Simulation summary

formula & symmetry & theory & result \\
\hline
NiPd2Ag2 & R-3m & r²SCAN & magnetization M 0.00 μB per atom \\
Ga5Ge3 & Pm & r²SCAN & V/N 20.9 Å³/atom \\
Pd3InSi4 & R-3m & r²SCAN & calculated density 7.35 g/cm3; ΔE vs. competing phases 236 meV per atom; cohesive energy (E_coh) 4.35 eV per atom; N(E_F) 0.32 per eV per atom \\
RhPdZn2 & Fm-3m & r²SCAN & bulk elastic modulus 181 GPa \\
NiPd6In & Fm-3m & r²SCAN & maximum on-site magnetic moment 1.24 Bohr magnetons; spontaneous magnetization 0.00 T; magnitude of the spin polarization at the Fermi level 0.00 %; energetic preference for ferromagnetism over the lowest-lying alternative ordering -20 meV per magnetic atom \\
KAlBi & P4/nmm & r²SCAN & magnetization M 0.00 μB per atom \\
Mg2FeAlMo2O8 & Pmma & r2SCAN+U & V/N 11.0 Å³/atom \\
Y5B & P2/c & r²SCAN & E_f -0.12 eV per atom \\